DFT results

GGA-PBEsol gives AgCu8 (I4/mmm) (+2.4% biaxial strain in the (001) plane, other dimensions held) a min. optical phonon freq. at Γ (imag. as negative) of 58.81 cm^-1. HSE gives Zr2N2Te (P63/mmc) (at 10 GPa) a min. optical phonon freq. at Γ (imag. as negative) of 81.83 cm^-1. PET-OMat-S (machine-learned potential) predicts that Ti2W2N3 (I4/mmm) has a min. optical phonon freq. at Γ (imag. as negative) of 76.06 cm^-1. GGA-PBEsol gives B2 AuMg (Pm3̄m, cubic) (+1.5% biaxial strain in the (001) plane) a min. optical phonon freq. at Γ (imag. as negative) of 199.2 cm^-1. SG4 predicts that Pd2Ga3 (P-3m1) has a min. optical phonon freq. at Γ (imag. as negative) of 102.2 cm^-1. r²SCAN gives AgF (P63/mmc) (+2.4% biaxial strain in the (0001) plane, other dimensions held) a min. optical phonon freq. at Γ (imag. as negative) of 56.90 cm^-1. PET-OMAD-S (machine-learned potential) predicts that Cl₄HgPbTl₂ (C2/m, monoclinic) has a min. optical phonon freq. at Γ (imag. as negative) of 13.25 cm^-1. GGA-PBEsol gives Sr6SnS8 (Fm-3m) (on the lattice of Ca6SnS8) a min. optical phonon freq. at Γ (imag. as negative) of 60.01 cm^-1 and a Δn (n_e − n_o) of 0.000. GGA-PBEsol gives rock-salt GaTe (Fm-3m) (+2.25% biaxial strain in the (001) plane, other dimensions held) a min. optical phonon freq. at Γ (imag. as negative) of 59.26 cm^-1. r²SCAN+D3(BJ) predicts that Ga₂HfMgO₆ (R3, rhombohedral) has a min. optical phonon freq. at Γ (imag. as negative) of 147.5 cm^-1, an average electronic part of the relative permittivity of 3.926, a zero-frequency electronic refractive index (directional average) of 1.981 and a Δn (n_e − n_o) of -0.046. BLYP gives HgMgSe₃Zn (P3m1, trigonal) a min. optical phonon freq. at Γ (imag. as negative) of 30.15 cm^-1. r²SCAN predicts that sinoite (disilicon dinitride oxide) (-1.5% biaxial strain in the (010) plane) has a min. optical phonon freq. at Γ (imag. as negative) of 194.4 cm^-1, a directionally averaged lattice thermal conductivity κ_L at 300 K of 87.07 W/m·K and a lattice thermal conductivity (κ_xx + κ_yy + κ_zz)/3 at 300 K with one isotope per element of 88.44 W/m·K. GGA-PBEsol gives Be₂STe (I4̄2d, tetragonal) (+1.2% biaxial strain in the (001) plane) a min. optical phonon freq. at Γ (imag. as negative) of 119.8 cm^-1, an average electronic part of the relative permittivity of 6.783, a zero-frequency electronic refractive index (directional average) of 2.604 and a Δn (n_e − n_o) of -0.013. PBEsol+D3 gives BrClH₂K₄ (P2/m, monoclinic) (+3% biaxial strain in the (001) plane, other dimensions held) a min. optical phonon freq. at Γ (imag. as negative) of 49.61 cm^-1. GGA-PBEsol gives Ba3In2Zn (P4/mmm) a min. optical phonon freq. at Γ (imag. as negative) of 47.84 cm^-1. SevenNet-l3i5 (machine-learned potential) gives TiCu2Ga (P63/mmc) a min. optical phonon freq. at Γ (imag. as negative) of 78.69 cm^-1.